Computed values

cubic lead tantalum titanium oxide Pb2TaTiO6 [Fm-3m]
functional: DFT (PBEsol)
a-axis lattice constant: 7.972 Å
density: 9.691 g/cm^3
mean distance to the closest neighbouring atom: 2.154 Å

C [Fd-3m], +0.5% biaxial strain in the (111) plane
functional: DFT (PBEsol)
a-axis lattice constant: 3.568 Å
density: 3.513 g/cm^3
mean distance to the closest neighbouring atom: 1.540 Å
minimum distance from C to its nearest neighbors: 1.540 Å
largest C–ligand distance in the first coordination shell: 1.547 Å
out-of-plane strain ε⊥ for the (111) orientation: -0.054 %
measured: unstrained C (diamond, Fd-3m): a = 3.562 Å, density 3.52 g/cm³ (natural)

InH2F [P4/mmm]
functional: DFT (PBE)
a-axis lattice constant: 3.795 Å
cell parameter along the c axis: 4.348 Å
density: 3.602 g/cm^3
mean distance to the closest neighbouring atom: 1.967 Å

HfZr3O8 [Amm2]
functional: DFT (PBE)
a-axis lattice constant: 3.617 Å
unit cell dimension b: 7.232 Å
cell parameter along the c axis: 10.54 Å
density: 6.986 g/cm^3
mean distance to the closest neighbouring atom: 2.076 Å

hexagonal cadmium zinc selenide CdZnSe2 [P63mc], ε_biax = +1.5% in the (0001) plane
functional: DFT (PBEsol)
a-axis lattice constant: 4.192 Å
cell parameter along the c axis: 13.52 Å
density: 5.421 g/cm^3
mean distance to the closest neighbouring atom: 2.505 Å
minimum distance from Se to its nearest neighbors: 2.445 Å
largest Se–ligand distance in the first coordination shell: 2.631 Å

monoclinic NaLaZrTiO6 [P2/m]
functional: DFT (PBE)
a-axis lattice constant: 5.508 Å
unit cell dimension b: 4.083 Å
cell parameter along the c axis: 5.724 Å
density: 5.121 g/cm^3
mean distance to the closest neighbouring atom: 2.108 Å
β angle of the conventional unit cell: 90.36 deg

cubic nickel nitride Ni4N [P-43m]
functional: DFT (PBEsol)
a-axis lattice constant: 3.722 Å
density: 8.009 g/cm^3
mean distance to the closest neighbouring atom: 1.735 Å
minimum distance from N to its nearest neighbors: 1.735 Å
largest N–ligand distance in the first coordination shell: 1.735 Å

AlIn3N4 [Cm], -1.5% biaxial strain in the (010) plane
functional: DFT (r2SCAN)
a-axis lattice constant: 12.41 Å
unit cell dimension b: 3.470 Å
cell parameter along the c axis: 5.866 Å
density: 6.354 g/cm^3
mean distance to the closest neighbouring atom: 2.010 Å
minimum distance from N to its nearest neighbors: 1.892 Å

In2NP [P-4m2]
functional: DFT (PBEsol)
a-axis lattice constant: 3.846 Å
cell parameter along the c axis: 5.414 Å
density: 5.695 g/cm^3
mean distance to the closest neighbouring atom: 2.294 Å

SnGe2 [C2/m], +3% biaxial strain in the (001) plane
functional: DFT (PBEsol)
a-axis lattice constant: 14.36 Å
unit cell dimension b: 4.345 Å
cell parameter along the c axis: 5.876 Å
density: 5.301 g/cm^3
mean distance to the closest neighbouring atom: 2.553 Å
minimum distance from Sn to its nearest neighbors: 2.657 Å

Al6ScInN8 [R-3m], +2% biaxial strain in the (0001) plane
functional: DFT (PBE)
a-axis lattice constant: 3.038 Å
cell parameter along the c axis: 58.38 Å
density: 4.631 g/cm^3
mean distance to the closest neighbouring atom: 2.111 Å
minimum distance from Al to its nearest neighbors: 2.074 Å
largest Al–ligand distance in the first coordination shell: 2.109 Å

monoclinic hafnium titanium iodide HfTiI8 [P2], -1% uniaxial deformation along [010]
functional: PBE+D3(BJ)
a-axis lattice constant: 6.913 Å
unit cell dimension b: 8.158 Å
cell parameter along the c axis: 7.081 Å
density: 5.441 g/cm^3
mean distance to the closest neighbouring atom: 2.713 Å
minimum distance from I to its nearest neighbors: 2.582 Å

tetragonal calcium strontium zirconium oxide CaSrZr2O6 [P4/mmm], P = 5 GPa
functional: DFT (PBEsol)
a-axis lattice constant: 4.078 Å
cell parameter along the c axis: 8.156 Å
density: 4.972 g/cm^3
mean distance to the closest neighbouring atom: 2.203 Å
minimum distance from O to its nearest neighbors: 2.023 Å
largest O–ligand distance in the first coordination shell: 2.055 Å

cubic LaPbAlNbO6 [F-43m], ε_biax = +2% in the (111) plane
functional: DFT (r2SCAN)
a-axis lattice constant: 7.896 Å
density: 7.592 g/cm^3
mean distance to the closest neighbouring atom: 2.075 Å
minimum distance from Nb to its nearest neighbors: 2.025 Å
largest Nb–ligand distance in the first coordination shell: 2.045 Å
out-of-plane strain ε⊥ for the (111) orientation: -2.259 %

trigonal TiSi3C4 [P3m1]
functional: DFT (PBE)
a-axis lattice constant: 3.140 Å
cell parameter along the c axis: 10.45 Å
density: 3.353 g/cm^3
mean distance to the closest neighbouring atom: 1.915 Å

rhombohedral scandium yttrium aluminum nitride Sc2Y2AlN5 [R3m], P = 20 GPa
functional: DFT (PBEsol)
a-axis lattice constant: 3.139 Å
cell parameter along the c axis: 38.22 Å
density: 5.572 g/cm^3
mean distance to the closest neighbouring atom: 2.187 Å
minimum distance from Sc to its nearest neighbors: 2.188 Å
largest Sc–ligand distance in the first coordination shell: 2.201 Å